Simulation summary

amorphous Ga2O3 (a-Ga2O3), Ga atom (bonded to 4 O; 3.15 Å from the defect) at an O vacancy holding one H (charge -1; as H on metal; the missing O was bonded to 3 Ga; nearest metals Ga at 1.7 Å, Ga at 1.9 Å, Ga at 2.1 Å, Ga at 3.1 Å and Ga at 3.3 Å) / HSE06 on r²SCAN geometries (remark: such values missed their lab check; a learned potential made the glass; metals trap two of the electrons; includes a lasting rearrangement of the glass) / C_Q (e²qQ/h) of ⁷¹Ga: 18.9 MHz
In-Ga-Zn oxide (amorphous, 1:3:2 metal atomic ratio), Ga atom (bonded to 4 O; to 5 O without the defect; 3.25 Å from the defect) at an O vacancy holding one H (charge +1; as H on metal; the missing O was bonded to 2 In, 1 Ga and 1 Zn; nearest metals In at 2.0 Å, Zn at 2.1 Å, In at 2.4 Å, Ga at 3.0 Å and Ga at 3.3 Å) / DFT-r2SCAN (remark: such values missed their lab check; a learned potential made the glass) / C_Q (e²qQ/h) of ⁷¹Ga: 11.7 MHz / ηQ: 0.42
amorphous Ga-Zn oxide (Ga:Zn = 5:1), Ga atom (bonded to 4 O; to 5 O without the defect; 3.77 Å from the defect) at an O vacancy (charge 0; the missing O was bonded to 3 Ga; nearest metals Ga at 1.5 Å, Ga at 1.8 Å, Ga at 2.4 Å, Zn at 3.2 Å and Ga at 3.5 Å) / HSE06 on r²SCAN geometries (remark: such values missed their lab check; a learned potential made the glass) / C_Q (e²qQ/h) of ⁷¹Ga: 23.8 MHz
amorphous In-Ga-Zn oxide (In:Ga:Zn = 1:2:1), Ga atom (bonded to 4 O; 3.05 Å from the defect) at an O vacancy holding one H (charge +1; as H on metal; the missing O was bonded to 1 In and 2 Zn; nearest metals Zn at 1.9 Å, In at 1.9 Å, Zn at 1.9 Å, Ga at 3.5 Å and Ga at 3.7 Å) / LAK on r²SCAN geometries (remark: such values missed their lab check; a learned potential made the glass; includes a lasting rearrangement of the glass; the sign means little, as η is near 1) / C_Q (e²qQ/h) of ⁷¹Ga: -20.2 MHz
amorphous In-Ga-O with In:Ga = 1:5, Ga atom (bonded to 4 O; 3.16 Å from the defect) at an O vacancy (charge 0; the missing O was bonded to 2 In and 2 Ga; nearest metals Ga at 1.0 Å, Ga at 2.2 Å, In at 2.2 Å, In at 2.8 Å and Ga at 3.2 Å) / LAK on r²SCAN geometries (remark: such values missed their lab check; a learned potential made the glass) / C_Q (e²qQ/h) of ⁷¹Ga: 26.5 MHz
amorphous In-Ga-O with In:Ga = 1:2, Ga atom (bonded to 4 O; to 5 O without the defect; 3.21 Å from the defect) at interstitial H (charge -1; as H on metal; nearest metals Ga at 1.7 Å, In at 1.9 Å, Ga at 3.1 Å, Ga at 3.2 Å and In at 3.2 Å) / DFT-r2SCAN (remark: such values missed their lab check; a learned potential made the glass; usually not the lowest form at this charge; includes a lasting rearrangement of the glass) / C_Q (e²qQ/h) of ⁷¹Ga: -13.1 MHz / ηQ: 0.69
amorphous InGaZnO4 (a-InGaZnO4), Ga atom (bonded to 4 O; 2.80 Å from the defect) at an O vacancy holding one H (charge -1; as H on metal; the missing O was bonded to 1 In, 2 Ga and 1 Zn; nearest metals Ga at 1.5 Å, Zn at 1.7 Å, In at 2.4 Å, Ga at 2.5 Å and Ga at 2.9 Å) / LAK on r²SCAN geometries (remark: such values missed their lab check; a learned potential made the glass; it may ionize in a larger cell; metals trap two of the electrons, and in HSE06 such forms are almost never as stable as charge +1) / C_Q (e²qQ/h) of ⁷¹Ga: -13.2 MHz
amorphous In-Ga-Zn oxide (In:Ga:Zn = 1:4:1), Ga atom (bonded to 3 O and 1 H; to 4 O without the defect; 1.80 Å from the defect) at an O vacancy holding one H (charge +1; as H on metal; the missing O was bonded to 2 Ga and 1 Zn; nearest metals Ga at 1.9 Å, Ga at 1.9 Å, Zn at 2.3 Å, Zn at 3.6 Å and Zn at 3.7 Å) / DFT-r2SCAN (remark: such values missed their lab check; a learned potential made the glass) / C_Q (e²qQ/h) of ⁷¹Ga: -27.3 MHz / ηQ: 0.84
amorphous Ga-Zn-O with Ga:Zn = 1:1, Ga atom (bonded to 4 O; 3.44 Å from the defect) at interstitial H (charge -1; as a hydroxyl; nearest metals Ga at 2.5 Å, Ga at 2.6 Å, Zn at 2.6 Å, Zn at 2.9 Å and Zn at 3.4 Å) / DFT-r2SCAN (remark: such values missed their lab check; a learned potential made the glass; metals trap two of the electrons; includes a lasting rearrangement of the glass) / C_Q (e²qQ/h) of ⁷¹Ga: 20.2 MHz / ηQ: 0.54
In-Ga-Zn oxide (amorphous, 1:1:2 metal atomic ratio), Ga atom (bonded to 4 O; 2.71 Å from the defect) at an O vacancy holding two H (charge +2; as one H on metal and a hydroxyl; the missing O was bonded to 2 In and 2 Zn; nearest metals Zn at 1.9 Å, In at 2.2 Å, In at 2.5 Å, Zn at 2.6 Å and Ga at 3.3 Å) / DFT-r2SCAN (remark: such values missed their lab check; a learned potential made the glass; the sign means little, as η is near 1) / C_Q (e²qQ/h) of ⁷¹Ga: 14.7 MHz / ηQ: 0.95
amorphous Ga-Zn oxide (Ga:Zn = 2:1), Ga atom (bonded to 4 O; 2.93 Å from the defect) at interstitial H (charge +1; as a hydroxyl; nearest metals Ga at 2.5 Å, Ga at 2.6 Å, Ga at 2.7 Å, Zn at 2.9 Å and Ga at 2.9 Å) / DFT-r2SCAN (remark: such values missed their lab check; a learned potential made the glass; includes a lasting rearrangement of the glass) / C_Q (e²qQ/h) of ⁷¹Ga: 9.6 MHz / ηQ: 0.37
amorphous In-Ga-O with In:Ga = 1:1, Ga atom (bonded to 4 O; 3.45 Å from the defect) at interstitial H (charge -1; as a hydroxyl; nearest metals Ga at 2.6 Å, In at 2.6 Å, In at 2.6 Å, Ga at 3.1 Å and In at 3.2 Å) / HSE06 on r²SCAN geometries (remark: such values missed their lab check; a learned potential made the glass; it may ionize in a larger cell; metals trap two of the electrons, and in HSE06 such forms are almost never as stable as charge +1; includes a lasting rearrangement of the glass) / C_Q (e²qQ/h) of ⁷¹Ga: -12.3 MHz